Computed values

| formula | symmetry | method | remark | reaction energy for loss of bromine as a solid [eV per Br atom] |
|---|---|---|---|---|
| Li4PdBr2 | R-3m | optB86b-vdW | the crystal is unstable | 2.49 |